{"formula": "Ca2SbPO6", "sg": "Fm-3m, cubic", "xc": "DFT (PBE)", "electron band mass [m_0]": 0.42}
{"formula": "Zn2CdTe3", "sg": "Cmc21, orthorhombic", "xc": "r2SCAN meta-GGA", "electron band mass [m_0]": 0.11}